[PBE+D3(BJ)] W3TaS4Se4 (space group P3m1): density = 8.606 g/cm^3, mean nearest-neighbour (NN) spacing = 2.476 angstrom, lattice constant a = 3.251 angstrom, lattice constant c = 24.81 angstrom, mean Ta-site bond distance (CN = 6) = 2.509 angstrom
[DFT (PBEsol)] Li₂AuBi (space group #216): density = 9.255 g/cm^3, mean nearest-neighbour (NN) spacing = 2.903 angstrom, lattice constant a = 6.704 angstrom, mean Bi-site bond distance (CN = 8) = 2.903 angstrom [lab value: a = 6.65 Å (fcc, 16 atoms per cell, sample contained a second phase, X-ray diffraction)]
[DFT (r2SCAN)] Ge₂ZrTiO₆ (space group #225): density = 5.006 g/cm^3, mean nearest-neighbour (NN) spacing = 2.118 angstrom, lattice constant a = 7.961 angstrom, mean Ge-site bond distance (CN = 12) = 2.815 angstrom
[DFT (PBEsol)] In₃GaAl₂N₆ (space group #156), P3m1 ordering, 12% unlike pairs: density = 5.846 g/cm^3, mean nearest-neighbour (NN) spacing = 1.979 angstrom, lattice constant a = 3.327 angstrom, lattice constant c = 32.73 angstrom
[PBE+D3(BJ)] AgGaCl₄ (space group #12): density = 3.856 g/cm^3, mean nearest-neighbour (NN) spacing = 2.437 angstrom, lattice constant a = 11.72 angstrom, b-axis length = 3.590 angstrom, lattice constant c = 6.751 angstrom, lattice angle β of the conventional cell = 104.4 deg
[DFT (PBEsol)] CsLaCl₄ (space group #166): density = 3.518 g/cm^3, mean nearest-neighbour (NN) spacing = 2.922 angstrom, lattice constant a = 5.025 angstrom, lattice constant c = 26.79 angstrom, mean La-site bond distance (CN = 8) = 2.917 angstrom
[DFT (PBEsol)] CoAg (space group #187), magnetic moments reversed on every other (101̄0) plane: density = 10.10 g/cm^3, mean nearest-neighbour (NN) spacing = 2.611 angstrom
[DFT (PBE)] In₃GaP₄ (space group #8): density = 4.472 g/cm^3, mean nearest-neighbour (NN) spacing = 2.483 angstrom, lattice constant a = 13.71 angstrom, b-axis length = 4.129 angstrom, lattice constant c = 7.168 angstrom, lattice angle β of the conventional cell = 99.91 deg